At the GGA-PBEsol level, the (110) facet of V2Sn in I4/mmm (9.1 Å film) shows an E_vac − E_F of 4.53 eV.